First-principles data

Compound; Symmetry; System; Functional; Remark; Result
Rh; Fm-3m; randomly placed Ru atoms on Rh sites, 12.0 per 100 lattice sites; DFT-PBEsol; -; "closest Ru···Ru contact 2.61 Å; smallest separation between any ruthenium atom and its nearest rhodium neighbour 2.62 Å; closest Rh···Rh contact 2.62 Å"
hydroxyl-terminated monoclinic HfO2(-111) with 2.3 terminal and 2.3 bridged OH per nm²; -; "band of the Hf-O stretch of OH bonded to two Hf (the lower in wavenumber of 2 such; one mode per cell) at the reacting site before the step O-H* + O-HfCl3* → (O)2HfCl2* + HCl (earlier: HfCl4 binds at O-H and loses Cl as HCl), 1.3 nm² per periodic cell"; DFT-PBEsol; "not checked against measurements; less sure, as it couples to atoms that were held"; IR band intensity per simulation cell (electric field along the surface normal) 2.5 km/mol
bare Ru(0001); -; "band of the C-H stretch of CH3 bonded to two Ru (the lower in wavenumber of 2 such; one mode per cell) at the reacting site after the step AlMe3 → AlMe2* + Me*, 1.0 nm² cell"; rev-vdW-DF2; "such values missed their lab check in r2SCAN+rVV10; the product may have lower forms"; harmonic frequency ω 2261 cm-1
amorphous SiO2 with 4.1 OH per nm²; -; "Cl atom (in a molecule with no bond to the surface; bonded to Si; one of 2 alike) of intact adsorbed SiMe2Cl2, coverage 0.69 per nm²"; r2SCAN ΔSCF on r2SCAN+rVV10 geometries; "not checked against measurements; one small patch, and a learned potential made the glass; the surface is metastable, as it has a lower form"; "core-level Cl 2p3/2 binding-energy shift (relative to Cl bonded to Si in gaseous SiMe2Cl2) -0.34 eV; initial-state part of the Cl 2p3/2 shift (relative to Cl bonded to Si in gaseous SiMe2Cl2) 0.48 eV; final-state (screening) part of the Cl 2p3/2 shift (relative to Cl bonded to Si in gaseous SiMe2Cl2) -0.82 eV"
HfAl2O5 glass; -; one Ar atom; r2SCAN on r2SCAN+rVV10 geometries; "not checked against measurements; a learned potential made the glass; in some cells counted from a lower form of the glass, or the top is approximate, as no saddle converged, or one of the path's saddles is unconfirmed, so the barrier may be too low, or a lower path may be missing"; median percolation barrier for diffusion through 5 glass cells, each measured from its deepest site 3.78 eV
monoclinic ZrO2; P21/c; La on Zr's site next to interstitial H, charge -1, spin 1/2, about C1 symmetry, nucleus: Zr with 7 O at 2.09 to 2.27 Å, 3.32 Å from the atom with the most spin; DFT-HSE06; this charge is never the stable one; "atomic spin population (Voronoi partitioning) 0.132 electrons; integrated s spin density inside the atomic PAW sphere 0.009 electrons; spin-up minus spin-down p occupation in the atom's PAW sphere 0.001 electrons; d contribution to the site's PAW-sphere spin magnetisation 0.086 electrons; f component of the site's PAW-sphere spin magnetisation 0.001 electrons"
the gas-phase dissociative ionization e⁻ + Cu(acac)(PMe3) → Cu(acac) + PMe3⁺ + 2 e⁻; -; acac: acetylacetonato; PBE0-D3(BJ)//ωB97X-D3(BJ); not checked against measurements; thermochemical threshold at 0 K 9.45 eV
pristine AlN(10-10); -; ordered monolayer of the carboxylic acid C9H18O2 (R-COOH → RCOO* + H*, R = octyl, H* on a surface anion), grafting density 4.32 molecules/nm², 2 per simulation cell; rev-vdW-DF2; not checked against measurements; "average reaction energy per adsorbate (uncoated surface and gas as reference, negative = favourable) -4.54 eV; ΔE_rxn per unit area (vs uncoated surface + gas, negative if exothermic) -19.6 eV/nm²"
bare aluminum (111) substrate; -; "band of the symmetric Al-O stretch of O bonded to three Al (mixed with the motion of the slab's own bonds; one mode per cell) at the reacting site after the step MoO2Cl2 → MoOCl2* + O*, 1.1 nm² per periodic cell"; r2SCAN+rVV10; the product may have lower forms; "average length of the stretching bonds 1.826 Å; longitudinal interatomic force constant (Cartesian IFC) of the bond 9.8 eV/Å²; band composition (share of the assigned motion) 79 %"
Ni2Al3; No. 164; substitutional K impurity at the Ni site, rich limits from the elemental reference phases or the onset of spontaneous vacancy formation, neglecting secondary compound phases; optB86b-vdW on r2SCAN geometries; not checked against measurements; "heat of solution of bulk potassium at the Ni-rich limit 6.23 eV; heat of solution of bulk potassium at the Al-rich limit 4.69 eV"
Si0.5Ge0.5(100) with Si–OH and Ge–H on every dimer, alternating sides along the dimer row; -; "C atom (in C2H5; bonded to 2 H and C, and to Si of the surface) of reacted AlEt3 (split into C4H11AlO (with OH from the slab, with no bond to the surface) and C2H5 (on Si)), at a coverage of 0.82/nm²"; HSE06 ΔSCF on r2SCAN+rVV10 geometries; "not checked against measurements; one random arrangement of the alloy; other products may be lower"; C 1s binding energy minus that of C with bonds to 2 H, C and Al in triethylaluminium vapour -0.57 eV
WSi2; No. 139; vacancy-assisted Ir migration, from Ir_Si plus V_Si, ground-state pair has Ir moved to the W sublattice, rich-limit chemical potentials from the elements or vanishing vacancy formation energy, competing compounds neglected; RPBE on r2SCAN geometries; "the same calculation in r2SCAN missed its lab check; may not be converged with the cell's size; an upper bound; sensitive to the numerical settings; diffusion in real samples may be far faster"; "W-rich activation energy for diffusion via equilibrium vacancies 1.66 eV; Si-rich activation energy for diffusion via equilibrium vacancies 2.11 eV"